Simulation summary

Formula & Space group & System & Functional & Remark & Result \\
\hline
Fe2NiPtB4 & Pm & -3% biaxial strain in the (001) plane & DFT-r2SCAN & doubtful & energy relative to the unstrained cell 16.51 meV/atom; mean in-plane stress, positive in tension -9.097 GPa \\
ordered Ge$_{2.5}$Si$_{0.5}$N$_4$ & Pm & uniaxial [001] strain of +2%, laterally clamped & MACE-MPA-0 (machine-learned potential) & - & energy relative to the unstrained cell 4.163 meV/atom; uniaxial stress, positive in tension 5.265 GPa \\
ZrTaNbVC$_4$ & R3m & (0001) biaxial strain, ε = +3% & r2SCAN+D3(BJ)-ATM+SOC & doubtful: it includes the strain energy of another functional's geometry & energy relative to the unstrained cell 24.55 meV/atom \\
cubic Sr$_2$ZnMoO$_6$ & - & ε_[001] = +2%, uniaxial & CHGNet 0.3.0+D3(BJ) (machine-learned potential) & - & energy relative to the unstrained cell 1.612 meV/atom; uniaxial stress, positive in tension 2.103 GPa \\
ordered Ba$_3$Si$_{0.5}$Ge$_{0.5}$O$_5$ & I$\bar{4}$2m & (110) biaxial strain, ε = -1% & DFT-r2SCAN & - & energy relative to the unstrained cell 1.789 meV/atom; mean in-plane stress, positive in tension -1.495 GPa \\
Fe$_2$CoNi & P4/mmm & (100) biaxial strain, ε = -1% & MEAM (force field) & - & energy relative to the unstrained cell 0.454 meV/atom; mean in-plane stress, positive in tension -0.599 GPa \\
MnFeNi$_6$ & Cmmm & (001) biaxial strain, ε = +1.5% & MEAM (force field) & - & energy relative to the unstrained cell 3.503 meV/atom; mean in-plane stress, positive in tension 3.271 GPa \\
ordered PbSe$_{0.4}$Te$_{0.6}$ & C2/m & +1% biaxial strain in (001), no Poisson relaxation & DFT (LDA) & - & energy relative to the unstrained cell 2.414 meV/atom; mean in-plane stress, positive in tension 1.255 GPa \\